Relaxed structures from a DFT study of these cases:
- an N dangling bond (backed by three Si) with added F near the interface of Si3N4 on Si(111)
- an N dangling bond (backed by three Si) near the interface of Si3N4 on Si(111)

They can include metastable forms and reference structures, such as a clean host or a free molecule. Learned potentials proposed many of the starting structures, and made any amorphous part.

A periodic cell (FH25N83Si172, charge -1), relaxed in r2SCAN:
281
Lattice="11.5491 0 0 0 13.3358 0 -0.9832 0.6514 26.3475" pbc="T T T"
Si 1.619 3.392 0.488
Si 7.443 6.504 0.461
Si 11.158 6.679 0.472
Si 3.646 6.925 0.556
Si 3.484 0.187 0.748
Si 11.215 0.307 0.719
Si 5.294 3.593 0.697
Si 1.823 10.179 0.651
Si 5.715 10.213 0.753
Si 9.345 10.23 0.933
Si 9.354 3.378 0.988
Si 7.483 0.166 1.12
Si 1.666 5.692 1.17
Si 11.345 8.999 1.241
Si 7.498 8.849 1.408
Si 5.459 5.753 1.53
Si 3.71 9.093 1.466
Si 1.573 12.393 1.481
Si 3.495 2.381 1.558
Si 7.274 2.46 1.588
Si 9.338 5.658 1.594
Si 5.454 12.413 1.561
Si 11.334 2.407 1.71
Si 9.43 12.42 1.792
Si 1.685 5.692 3.658
Si 11.339 9.012 3.707
Si 3.647 9.049 3.821
Si 7.464 8.978 3.802
Si 3.564 2.387 3.904
Si 7.394 2.412 3.929
Si 5.523 5.743 3.889
Si 9.363 5.71 3.929
Si 1.635 12.392 3.854
Si 5.485 12.413 3.895
Si 11.312 2.38 4.019
Si 9.43 12.391 4.073
Si 1.701 7.903 4.537
Si 3.574 4.617 4.631
Si 11.329 4.627 4.647
Si 9.415 7.947 4.623
Si 7.425 11.249 4.601
Si 3.574 11.269 4.613
Si 1.676 1.254 4.739
Si 5.49 1.29 4.711
Si 9.336 1.303 4.747
Si 7.428 4.618 4.709
Si 5.535 7.95 4.681
Si 11.336 11.207 4.679
Si 1.7 7.905 6.931
Si -0.247 4.607 7.013
Si 3.593 4.598 7.018
Si 9.389 7.937 6.985
Si 5.523 7.95 7.032
Si -0.229 11.268 7.018
Si 3.594 11.273 6.956
Si 7.417 11.276 6.974
Si 1.684 1.269 7.085
Si 5.517 1.289 7.058
Si 9.343 1.281 7.095
Si 7.45 4.612 7.052
Si 1.692 10.14 7.718
Si 9.357 10.172 7.71
Si 1.658 3.508 7.849
Si -0.228 6.822 7.761
Si 3.608 6.805 7.804
Si 7.444 6.837 7.793
Si 5.502 10.183 7.8
Si -0.258 13.51 7.841
Si 3.615 13.468 7.801
Si 5.535 3.511 7.862
Si 9.366 3.497 7.865
Si 7.409 13.487 7.867
Si 1.693 10.173 10.04
Si 9.355 10.175 10.031
Si -0.228 6.811 10.108
Si 7.423 6.824 10.142
Si 3.635 13.46 10.134
Si 1.647 3.514 10.226
Si 5.572 3.507 10.247
Si 9.351 3.475 10.242
Si 3.629 6.778 10.173
Si 5.5 10.185 10.164
Si -0.252 13.546 10.212
Si 7.402 13.481 10.26
Si -0.25 9.071 10.714
Si 3.612 2.358 10.833
Si 3.561 9.018 10.837
Si 7.45 9.062 10.837
Si 9.361 5.734 10.879
Si 1.696 12.389 10.877
Si 9.374 12.362 10.881
Si 1.683 5.749 11.016
Si -0.277 2.437 11.125
Si 5.553 5.719 11.11
Si 5.476 12.358 11.12
Si 7.449 2.346 11.165
Si -0.276 9.078 13.001
Si 3.601 2.355 13.127
Si 3.477 9.04 13.148
Si 9.357 5.807 13.198
Si 7.402 9.082 13.154
Si 9.38 12.341 13.202
Si 1.675 12.447 13.212
Si 1.769 5.803 13.406
Si 7.469 2.308 13.64
Si -0.3 2.567 13.563
Si 5.595 5.73 13.555
Si 5.402 12.321 13.562
Si 9.366 8.05 13.881
Si -0.2 11.251 13.88
Si 1.665 1.361 14.029
Si 5.438 8.086 13.993
Si 7.451 11.246 14.026
Si 3.637 4.482 14.092
Si 1.527 8.059 14.078
Si -0.258 5.037 14.223
Si 3.39 11.115 14.175
Si 9.531 1.06 14.296
Si 5.312 1.222 14.334
Si 7.636 4.66 14.345
H 7.644 11.04 15.494
N 9.678 8.229 15.598
N 5.4 8.693 15.611
N 0.144 11.216 15.616
N 1.956 1.446 15.733
N 3.515 3.889 15.694
H 7.13 2.167 15.774
N -0.552 5.879 15.835
N 1.035 8.427 15.796
N 3.004 10.437 15.807
N 9.838 13.573 15.85
N 8.085 4.825 16.039
H 9.358 9.117 15.975
N 4.778 1.255 16.058
H 6.159 8.356 16.201
Si 3.33 2.251 16.319
Si -0.427 7.622 16.328
Si 1.328 10.104 16.32
H 1.519 0.783 16.383
Si 4.319 9.563 16.625
H -0.301 3.208 16.699
Si 9.706 5.025 16.66
Si -0.593 12.387 16.653
N 7.168 2.27 16.787
N 10.267 3.404 16.862
Si 8.771 13.36 17.205
Si 7.093 3.954 17.264
Si 4.008 4.404 17.288
N 7.051 13.029 17.264
Si 5.953 1.18 17.36
N 5.618 4.631 17.499
H 3.26 7.608 17.512
H 3.495 12.424 17.525
H 8.199 7.928 17.568
N 5.236 10.575 17.65
H 1.981 5.445 17.693
N 9.669 11.9 17.671
N 0.642 13.07 17.692
N 3.694 8.486 17.788
N 3.223 2.888 17.893
N 2.925 5.545 18.05
N 0.981 10.406 18.006
N 10.851 8.156 18.052
Si 6.6 11.535 18.061
H 0.296 0.558 18.181
N 9.549 5.831 18.175
Si 9.633 2.722 18.293
N 9.408 1.045 18.431
Si 9.275 7.462 18.432
N 3.194 12.142 18.452
N 8.157 3.618 18.647
N 7.833 10.395 18.594
Si 1.534 11.952 18.683
N 5.161 1.513 18.962
H 9.953 5.362 18.979
Si 0.107 9.338 19.045
Si 4.433 11.156 19.13
H 0.064 3.643 19.178
Si 9.257 11.221 19.167
Si 4.46 8.377 19.31
N -0.611 2.935 19.442
N 6.155 8.136 19.414
N 5.804 12.138 19.441
H 7.36 1.084 19.521
Si 3.723 2.545 19.461
Si 3.08 5.59 19.764
Si 7.345 9.3 19.767
Si 8.706 0.665 19.945
H 1.476 2.165 19.909
N 8.491 7.791 20.038
N 10.364 10.143 20.01
Si 5.541 13.668 20.135
Si 7.771 4.16 20.192
N 3.74 7.121 20.167
N 4.134 9.812 20.233
N 4.055 4.16 20.273
N 6.606 5.413 20.328
N 1.222 9.018 20.342
N 8.648 12.338 20.35
N 1.464 11.999 20.402
N 2.324 2.03 20.458
Si 6.841 7.02 20.505
N 1.542 6.143 20.555
N 9.268 4.535 20.94
Si 2.251 7.728 20.856
H 9.105 7.878 20.855
Si 10.357 3.164 21.029
N 9.165 1.82 21.156
N 6.744 3.19 21.222
Si 5.493 4.393 21.233
N 4.231 13.439 21.185
N 7.236 9.98 21.31
Si 1.409 10.524 21.351
Si 2.751 12.634 21.526
N 6.619 13.866 21.534
N 0.343 3.929 21.797
Si 10.274 10.08 21.79
F 5.118 11.459 21.809
Si 7.826 11.62 21.835
Si 0.697 5.587 21.924
Si 7.584 1.901 21.962
Si 3.871 9.766 22.061
Si 2.019 1.969 22.188
N 6.534 7.367 22.175
N 2.778 11.03 22.259
N 2.783 8.342 22.39
Si 9.423 5.05 22.528
N 0.216 10.406 22.516
Si 5.471 12.975 22.497
N -0.816 6.189 22.557
Si 6.627 8.983 22.629
N 9.232 11.16 22.627
N 9.664 8.683 22.773
N 2.312 13.674 22.763
N 5.191 4.963 22.885
H 2.665 5.517 23.079
N 0.549 1.929 23.186
N 3.298 2.68 23.241
N 5.122 9.536 23.211
N 8.055 5.519 23.327
N 1.748 5.917 23.281
N 6.779 12.028 23.27
N 9.925 3.604 23.386
Si 6.449 6.109 23.4
Si 0.075 3.532 23.494
N 7.782 1.878 23.658
Si 10.527 7.469 23.673
Si 2.041 7.577 23.767
Si 8.979 9.916 23.809
N 4.91 13.809 23.947
Si 3.27 1.038 23.975
Si 4.383 3.807 23.997
N 7.376 9.513 24.146
N 0.473 8.199 24.155
Si 0.258 9.941 24.175
Si 6.08 10.699 24.158
Si 6.308 1.411 24.505
Si 9.089 2.65 24.563
Si 0.568 1.702 24.885
N 5.559 2.881 24.855
N 10.247 10.169 24.931
Si 8.358 5.701 25.006
H 3.934 8.097 24.973
H 2.091 11.209 24.971
N 9.7 6.866 25.142
N 0.617 3.492 25.163
H 6.261 3.534 25.202
N 6.737 6.448 25.168
N 3.028 7.675 25.172
H 4.958 12.25 25.244
N 10.331 1.463 25.345
H 3.465 5.589 25.298
N 1.203 10.824 25.268
H 10.206 11.12 25.281
N 2.143 0.984 25.366
N 3.902 4.678 25.388
N 5.127 11.261 25.447
N 8.534 4.027 25.586
H 7.575 13.213 25.573
N 7.028 0.689 25.834
H 8.178 11.268 25.847

A periodic cell (FH25N83Si172, charge -1), relaxed in r2SCAN:
281
Lattice="11.5491 0 0 0 13.3358 0 -0.9832 0.6514 26.3475" pbc="T T T"
Si 7.44 6.508 0.449
Si 1.619 3.402 0.488
Si 11.155 6.687 0.459
Si 3.64 6.938 0.532
Si 1.812 10.188 0.639
Si 11.222 0.316 0.726
Si 5.283 3.607 0.693
Si 5.697 10.216 0.741
Si 3.487 0.197 0.768
Si 9.334 10.242 0.922
Si 9.352 3.388 0.997
Si 7.491 0.184 1.14
Si 1.664 5.703 1.161
Si 11.335 9.009 1.229
Si 7.489 8.856 1.393
Si 5.451 5.768 1.518
Si 3.697 9.099 1.457
Si 1.575 12.397 1.485
Si 3.492 2.393 1.566
Si 7.266 2.479 1.596
Si 9.335 5.669 1.589
Si 5.462 12.418 1.554
Si 11.333 2.416 1.714
Si 9.435 12.425 1.799
Si 1.682 5.696 3.651
Si 11.334 9.015 3.698
Si 7.46 8.981 3.792
Si 3.642 9.051 3.813
Si 3.563 2.392 3.909
Si 7.392 2.419 3.934
Si 5.519 5.748 3.88
Si 9.361 5.715 3.925
Si 1.634 12.395 3.855
Si 5.487 12.415 3.89
Si 11.312 2.383 4.021
Si 9.431 12.392 4.077
Si 1.696 7.905 4.531
Si 3.572 4.623 4.628
Si 11.328 4.631 4.644
Si 9.411 7.951 4.617
Si 7.425 11.249 4.598
Si 3.574 11.271 4.607
Si 1.676 1.256 4.74
Si 5.489 1.291 4.71
Si 9.335 1.305 4.746
Si 7.425 4.625 4.706
Si 5.532 7.954 4.674
Si 11.337 11.207 4.677
Si 1.696 7.903 6.924
Si 3.593 11.271 6.949
Si -0.25 4.605 7.011
Si 3.591 4.597 7.015
Si 7.446 4.611 7.049
Si 5.52 7.949 7.025
Si 9.386 7.936 6.98
Si -0.228 11.267 7.014
Si 7.415 11.273 6.97
Si 1.682 1.267 7.085
Si 5.515 1.285 7.057
Si 9.341 1.28 7.092
Si 1.692 10.137 7.711
Si 9.358 10.171 7.703
Si 1.657 3.506 7.848
Si -0.232 6.82 7.758
Si 3.605 6.803 7.799
Si 7.441 6.835 7.788
Si 5.499 10.18 7.795
Si -0.26 13.508 7.838
Si 3.612 13.464 7.798
Si 5.533 3.508 7.859
Si 9.363 3.495 7.862
Si 7.408 13.484 7.865
Si 1.691 10.167 10.032
Si 9.358 10.172 10.022
Si -0.23 6.805 10.105
Si 7.419 6.816 10.136
Si 3.632 13.452 10.131
Si 1.645 3.508 10.225
Si 5.569 3.499 10.245
Si 9.348 3.467 10.24
Si 3.626 6.771 10.167
Si 5.497 10.179 10.157
Si -0.255 13.541 10.208
Si 7.4 13.474 10.258
Si -0.25 9.065 10.71
Si 3.61 2.348 10.833
Si 3.558 9.011 10.827
Si 7.453 9.057 10.818
Si 9.357 5.727 10.874
Si 1.692 12.381 10.871
Si 9.372 12.356 10.88
Si 1.682 5.742 11.014
Si -0.28 2.43 11.122
Si 5.549 5.711 11.107
Si 5.473 12.35 11.116
Si 7.446 2.338 11.166
Si -0.277 9.068 12.996
Si 3.599 2.336 13.128
Si 3.471 9.027 13.137
Si 7.407 9.072 13.129
Si 9.35 5.792 13.193
Si 9.377 12.331 13.201
Si 1.667 12.434 13.206
Si 1.767 5.79 13.405
Si 7.464 2.293 13.644
Si -0.304 2.557 13.56
Si 5.589 5.716 13.553
Si 5.398 12.303 13.556
Si 9.364 8.036 13.869
Si -0.204 11.239 13.884
Si 1.658 1.345 14.027
Si 5.444 8.078 13.962
Si 7.448 11.23 14.017
Si 3.632 4.462 14.092
Si 1.522 8.047 14.076
Si -0.262 5.025 14.215
Si 3.382 11.103 14.164
Si 9.527 1.049 14.297
Si 5.309 1.2 14.34
Si 7.629 4.645 14.344
H 7.644 11.022 15.483
N 9.669 8.217 15.585
N 5.436 8.737 15.558
N 0.141 11.207 15.62
N 1.948 1.421 15.733
N 3.511 3.858 15.692
H 7.101 2.141 15.786
N -0.559 5.865 15.826
N 1.024 8.416 15.791
N 2.994 10.42 15.791
N 9.833 13.565 15.851
N 8.079 4.805 16.038
H 9.351 9.106 15.962
N 4.773 1.224 16.066
H 6.224 8.451 16.136
Si 3.326 2.22 16.318
Si -0.437 7.611 16.321
Si 1.325 10.09 16.322
H 1.508 0.76 16.383
Si 4.321 9.544 16.584
H -0.308 3.181 16.683
Si 9.703 5.006 16.651
Si -0.599 12.375 16.657
N 7.153 2.245 16.798
N 10.262 3.382 16.852
Si 8.76 13.347 17.202
Si 7.089 3.933 17.265
Si 4.003 4.373 17.285
N 7.041 13.008 17.269
Si 5.943 1.15 17.376
H 3.3 7.532 17.399
N 5.611 4.605 17.497
H 8.181 7.879 17.545
H 3.484 12.458 17.526
N 5.218 10.565 17.615
H 1.964 5.396 17.675
N 3.715 8.41 17.698
N 9.654 11.884 17.661
N 0.627 13.052 17.712
N 3.229 2.851 17.894
N 2.906 5.502 18.037
N 10.831 8.151 18.043
N 0.985 10.389 18.014
Si 6.585 11.508 18.047
H 0.271 0.537 18.199
N 9.555 5.81 18.167
Si 9.633 2.705 18.288
N 9.398 1.028 18.432
Si 9.263 7.44 18.415
N 3.191 12.152 18.448
N 8.158 3.601 18.644
N 7.819 10.368 18.573
Si 1.536 11.937 18.697
N 5.145 1.46 18.997
H 10.017 5.363 18.952
Si 0.089 9.327 19.047
Si 4.406 11.117 19.097
H 0.1 3.588 19.156
Si 4.428 8.326 19.245
Si 9.233 11.204 19.151
N -0.604 2.912 19.429
N 6.132 8.119 19.396
N 5.795 12.088 19.442
H 7.35 1.08 19.529
Si 3.734 2.528 19.462
Si 7.33 9.27 19.743
Si 3.057 5.563 19.751
Si 8.696 0.654 19.947
H 1.521 1.983 19.915
N 8.477 7.773 20.013
N 10.341 10.144 20.003
N 3.732 7.084 20.134
N 4.01 9.747 20.115
Si 7.774 4.16 20.183
Si 5.556 13.607 20.162
N 4.049 4.137 20.269
N 6.596 5.4 20.3
N 8.604 12.32 20.327
N 1.179 8.989 20.351
N 1.493 11.97 20.421
N 2.369 1.98 20.48
N 1.532 6.13 20.539
Si 6.826 7.005 20.484
Si 2.256 7.721 20.841
H 9.09 7.866 20.831
N 9.27 4.524 20.936
Si 10.37 3.162 21.012
N 9.177 1.813 21.154
N 6.753 3.199 21.226
Si 5.49 4.389 21.22
N 7.239 9.928 21.295
N 4.295 13.293 21.274
Si 1.4 10.479 21.368
N 6.634 0.562 21.553
F 5.014 11.116 21.649
Si 2.752 12.57 21.592
N 0.337 3.93 21.787
Si 10.236 10.101 21.784
Si 7.766 11.578 21.788
Si 0.684 5.593 21.908
Si 7.608 1.924 21.967
Si 3.94 9.825 21.998
Si 2.045 1.954 22.204
N 6.558 7.339 22.159
N 2.74 10.982 22.315
N 2.784 8.336 22.358
Si 9.428 5.047 22.523
N -0.829 6.205 22.535
N 0.174 10.433 22.508
Si 6.629 8.946 22.634
N 9.173 11.181 22.623
Si 5.488 13.092 22.564
N 9.639 8.701 22.773
N 2.354 13.671 22.795
N 5.185 4.97 22.87
H 2.643 5.522 23.068
N 0.572 1.934 23.19
N 3.313 2.689 23.247
N 5.099 9.422 23.24
N 6.632 11.951 23.167
N 8.054 5.495 23.327
N 1.726 5.92 23.273
N 9.944 3.617 23.4
Si 6.453 6.099 23.39
Si 0.093 3.54 23.488
N 7.801 1.902 23.666
Si 10.519 7.485 23.656
Si 2.037 7.596 23.732
Si 8.956 9.934 23.811
Si 3.284 1.065 24.014
Si 4.381 3.838 23.996
N 4.945 13.889 24.009
N 0.464 8.216 24.134
N 7.359 9.523 24.148
Si 5.998 10.637 24.136
Si 0.241 9.955 24.162
Si 6.339 1.5 24.549
Si 9.112 2.669 24.576
Si 0.578 1.716 24.893
N 5.589 2.965 24.873
H 3.926 8.089 24.939
N 10.231 10.191 24.922
Si 8.363 5.704 25.001
H 2.095 11.18 24.965
N 9.698 6.874 25.129
N 0.627 3.501 25.163
H 6.281 3.64 25.198
N 6.738 6.444 25.159
N 3.012 7.687 25.151
H 4.982 12.261 25.246
H 3.395 5.584 25.299
N 1.188 10.838 25.258
H 10.196 11.142 25.274
N 2.152 1.005 25.386
N 10.344 1.472 25.351
N 3.874 4.694 25.385
N 5.086 11.26 25.423
N 8.545 4.036 25.598
H 7.619 13.282 25.586
H 8.162 11.294 25.839
N 7.065 0.75 25.857

A periodic cell (FH25N83Si172, charge +1), relaxed in r2SCAN:
281
Lattice="11.5491 0 0 0 13.3358 0 -0.9832 0.6514 26.3475" pbc="T T T"
Si 1.62 3.364 0.508
Si 7.425 6.507 0.477
Si 11.136 6.682 0.464
Si 11.238 0.296 0.728
Si 5.282 3.579 0.722
Si 3.598 6.885 0.66
Si 1.82 10.164 0.659
Si 3.509 0.173 0.775
Si 5.706 10.226 0.813
Si 9.341 10.231 0.938
Si 9.348 3.377 1.011
Si 7.512 0.184 1.158
Si 1.618 5.662 1.215
Si 11.338 8.994 1.258
Si 7.494 8.848 1.422
Si 3.702 9.085 1.486
Si 1.589 12.381 1.488
Si 3.491 2.366 1.584
Si 7.267 2.47 1.623
Si 5.453 5.736 1.561
Si 9.324 5.66 1.6
Si 5.478 12.425 1.605
Si 11.329 2.395 1.723
Si 9.45 12.412 1.811
Si 1.664 5.677 3.688
Si 11.336 9.006 3.716
Si 3.647 9.047 3.839
Si 7.466 8.973 3.817
Si 3.563 2.377 3.925
Si 5.522 5.734 3.914
Si 9.36 5.706 3.939
Si 1.64 12.384 3.865
Si 5.497 12.417 3.931
Si 7.393 2.415 3.958
Si 11.312 2.371 4.031
Si 9.435 12.387 4.09
Si 1.698 7.896 4.541
Si 3.568 4.608 4.637
Si 9.415 7.941 4.631
Si 7.435 11.243 4.614
Si 3.579 11.267 4.625
Si 1.675 1.245 4.748
Si 5.492 1.291 4.731
Si 7.429 4.619 4.73
Si 11.317 4.616 4.668
Si 5.536 7.946 4.689
Si 11.339 11.2 4.685
Si 9.336 1.3 4.754
Si 1.698 7.902 6.932
Si -0.252 4.599 7.03
Si 3.592 4.589 7.019
Si 5.526 7.948 7.037
Si 9.393 7.933 6.991
Si -0.231 11.262 7.024
Si 3.597 11.269 6.966
Si 7.424 11.271 6.984
Si 1.684 1.263 7.091
Si 5.519 1.283 7.069
Si 9.342 1.281 7.099
Si 7.452 4.611 7.07
Si 1.691 10.137 7.714
Si 9.358 10.163 7.722
Si 1.66 3.502 7.85
Si -0.226 6.818 7.765
Si 3.608 6.798 7.79
Si 7.449 6.839 7.797
Si 5.508 10.18 7.799
Si -0.261 13.507 7.833
Si 3.616 13.466 7.803
Si 5.535 3.503 7.858
Si 9.365 3.492 7.877
Si 7.413 13.484 7.868
Si 1.687 10.173 10.032
Si 9.351 10.163 10.046
Si -0.222 6.809 10.11
Si 7.431 6.827 10.143
Si 3.637 13.46 10.132
Si 1.654 3.512 10.224
Si 5.573 3.488 10.235
Si 3.631 6.77 10.152
Si 5.507 10.184 10.16
Si -0.256 13.549 10.199
Si 9.354 3.473 10.251
Si 7.407 13.481 10.257
Si -0.247 9.067 10.718
Si 3.612 2.352 10.839
Si 3.564 9.014 10.792
Si 1.69 12.395 10.849
Si 9.367 5.734 10.876
Si 7.442 9.056 10.866
Si 9.376 12.358 10.868
Si 1.692 5.747 11.01
Si -0.268 2.437 11.116
Si 5.559 5.699 11.062
Si 5.482 12.359 11.107
Si 7.452 2.344 11.166
Si -0.271 9.076 13.005
Si 3.607 2.348 13.137
Si 3.487 9.033 13.092
Si 9.369 5.814 13.194
Si 7.389 9.071 13.195
Si 9.38 12.348 13.184
Si 1.654 12.477 13.176
Si 1.784 5.805 13.4
Si -0.284 2.58 13.548
Si 5.607 5.679 13.48
Si 5.409 12.325 13.542
Si 7.478 2.308 13.643
Si 5.417 7.993 13.931
Si 9.369 8.053 13.891
Si -0.2 11.261 13.855
Si 1.669 1.373 14.049
Si 7.455 11.253 14.022
Si 3.648 4.481 14.083
Si 1.547 8.061 14.066
Si 3.375 11.137 14.068
Si -0.243 5.043 14.211
Si 9.543 1.079 14.259
Si 5.322 1.214 14.337
Si 7.648 4.665 14.332
H 7.673 11.073 15.493
N 9.692 8.243 15.61
N 5.17 8.332 15.622
N 0.156 11.248 15.602
N 3.56 3.911 15.702
N 2.982 10.436 15.703
N 1.973 1.471 15.759
H 7.035 2.259 15.781
N -0.536 5.896 15.829
N 1.058 8.435 15.808
N 9.873 13.614 15.822
N 8.075 4.876 16.035
H 9.371 9.133 15.98
N 4.785 1.242 16.073
Si 3.364 2.275 16.318
Si -0.413 7.629 16.319
H 5.682 7.754 16.287
Si 1.322 10.128 16.271
H 1.432 0.935 16.44
Si 4.382 9.631 16.361
H -0.322 3.23 16.649
Si 9.703 5.059 16.634
Si -0.597 12.414 16.619
N 7.121 2.344 16.794
N 10.249 3.431 16.822
N 5.344 10.825 17.088
N 7.109 13.099 17.236
Si 8.805 13.412 17.163
Si 7.088 4.022 17.271
Si 4.032 4.444 17.291
H 3.224 13.011 17.312
Si 5.967 1.199 17.368
N 5.63 4.733 17.54
H 8.193 7.925 17.564
N 9.647 11.913 17.612
H 1.988 5.513 17.663
H 2.797 8.423 17.712
N 3.724 8.84 17.827
N 0.544 13.095 17.762
N 3.307 2.898 17.902
Si 6.696 11.536 17.868
N 1.044 10.407 17.995
N 2.92 5.552 18.06
N 10.864 8.177 18.062
N 3.121 12.416 18.125
N 9.563 5.849 18.169
H 0.076 0.499 18.284
Si 9.637 2.762 18.262
N 9.421 1.079 18.403
Si 9.283 7.477 18.419
Si 4.383 11.363 18.45
N 7.841 10.372 18.535
N 8.16 3.648 18.644
Si 1.555 11.994 18.633
H 10.079 5.405 18.921
N 5.165 1.429 19.032
Si 0.125 9.36 19.033
N 3.715 9.852 18.989
H 0.161 3.558 19.125
Si 9.258 11.233 19.103
N 5.745 12.025 19.235
N -0.598 2.946 19.395
N 6.149 8.164 19.421
Si 4.498 8.422 19.434
H 7.366 1.108 19.505
Si 3.797 2.563 19.464
Si 3.066 5.586 19.76
Si 7.351 9.327 19.752
Si 8.716 0.681 19.903
H 1.686 1.698 19.907
N 8.491 7.835 20.037
N 10.393 10.203 19.988
N 3.66 7.174 20.135
Si 5.608 13.499 20.115
Si 7.776 4.173 20.19
N 4.073 4.184 20.283
N 8.598 12.338 20.262
N 6.627 5.442 20.365
N 1.233 8.993 20.363
N 1.667 11.935 20.376
N 2.474 1.965 20.493
Si 6.87 7.047 20.537
N 1.538 6.104 20.61
Si 2.193 7.673 20.916
H 9.11 7.927 20.852
Si 10.384 3.168 20.974
N 9.262 4.502 20.958
N 9.202 1.811 21.132
F 4.576 9.263 21.132
N 6.741 3.187 21.218
Si 5.506 4.413 21.253
N 7.148 10.011 21.288
Si 1.442 10.476 21.327
N 4.46 12.942 21.268
N 6.704 13.832 21.519
Si 2.879 12.467 21.595
Si 7.757 11.641 21.748
N 0.3 3.905 21.776
Si 10.27 10.17 21.773
Si 7.639 1.922 21.944
Si 0.605 5.557 21.922
Si 2.11 1.913 22.203
N 6.538 7.412 22.2
N 2.857 10.844 22.261
Si 9.415 5.028 22.543
N 10.656 6.246 22.488
N 2.681 8.132 22.541
N 0.233 10.463 22.494
Si 3.736 9.472 22.564
N 9.177 11.249 22.576
Si 5.549 13.118 22.586
Si 6.616 9.024 22.676
N 9.645 8.776 22.752
N 2.48 13.62 22.753
N 5.181 5.001 22.884
N 6.547 11.872 23.1
N 0.64 1.911 23.184
N 3.355 2.677 23.24
H 2.435 5.304 23.31
N 8.036 5.493 23.333
N 9.976 3.638 23.449
N 1.54 5.781 23.387
Si 6.451 6.125 23.416
Si 0.126 3.519 23.5
N 5.11 9.464 23.484
N 7.836 1.892 23.644
Si 10.442 7.5 23.646
Si 8.981 10.018 23.792
Si 1.87 7.421 23.911
N 5.011 0.608 23.982
Si 3.335 1.054 24.025
Si 4.403 3.845 24.011
N 0.381 8.21 24.171
N 7.399 9.594 24.153
Si 0.249 9.967 24.169
Si 6.039 10.694 24.262
Si 6.39 1.549 24.559
Si 9.14 2.664 24.594
Si 0.615 1.685 24.898
N 5.635 3.004 24.87
N 10.249 10.272 24.89
Si 8.342 5.69 25.018
H 3.866 7.782 25.022
H 2.108 11.217 25.003
N 9.662 6.876 25.122
N 0.663 3.449 25.178
H 6.305 3.684 25.227
N 6.722 6.452 25.171
N 10.364 1.447 25.343
N 2.904 7.554 25.257
N 1.227 10.798 25.269
H 10.233 11.204 25.289
N 2.198 0.96 25.375
N 3.863 4.662 25.406
H 3.328 5.521 25.359
H 5.135 12.374 25.409
N 5.135 11.362 25.51
N 8.528 4.021 25.607
H 7.704 13.353 25.607
N 7.089 0.78 25.865
H 8.169 11.295 25.854
